First-principles data

ordered In0.5Ga0.5As (space group P3m1, #156) (m/n superlattice, m = 2, n = 2) was studied in DFT-PBEsol, where its incompressibility equals 60 GPa.
Within DFT (r2SCAN), Sc3PS2 (space group Immm, #71) is found to have an electronic density of states near the Fermi level (within about 0.4 eV) of 0.423 states/eV per atom.